First-principles data

Calculations on rock-salt SnSe (space group Fm-3m) with PBE0-1/3 (remark: doubtful) yield a calculated widest gap near the Fermi level of 0.320 eV and a calculated gap between filled and empty levels of 0.320 eV. In experiments on SnSe (orthorhombic distorted rock salt), the band gap is 0.9 eV (300 K, indirect).
With DFT-r2SCAN, we obtain for a (001) film of Zr2ZnC (about 9 Å thick (on the ordered crystal's own axes)) a work function of 3.82 eV.
Calculations on orthorhombic Mg2Ag2BiSb (space group Imma) with DFT (LDA) yield a density of states within about 0.4 eV of the Fermi level of 0.221 states/eV per atom.
With DFT-HSE06, we obtain for a (11-20) slab of rhombohedral KCuCl2 (space group R-3m) (9.7 Å film) (remark: doubtful: it includes the strain energy of another functional's geometry) a surface energy of 0.10 J/m².
With DFT-r2SCAN, we obtain for a neutral S vacancy (site 2 of 4) in a sheet of Hf3Ti2S4Se6 (30-atom cell) a work function of 5.02 eV.
With DFT-PBEsol, we obtain for orthorhombic Ni8ZnHg5Ge2 (space group Amm2) a formation energy of 0.03 eV per atom.
With PET-OMAD-S (machine-learned potential), we obtain for In on the Sn site (In(Sn)) (next to 2 Si and 2 Sn) in orthorhombic Sn3Ge8Si (space group Pmm2) (1 in 12) a substitution energy of 0.17 eV.
Calculations on a (001) slab of orthorhombic VAlF5 (space group Immm) (3.8 Å film) with HSEsol yield an electron affinity of 5.67 eV.